First-principles data

Re adatom on Rh(100) / r²SCAN+rVV10 (remark: the adatom is metastable, as it's lower once it enters or rearranges the surface) / distance to the nearest Rh atom (at its lowest site) 2.37 Å / height above the clean surface's outermost atom (at its lowest site) 1.44 Å / Bader charge (at its lowest site) 0.44 e / magnitude of its Hirshfeld spin moment (at its lowest site) 0.94 μB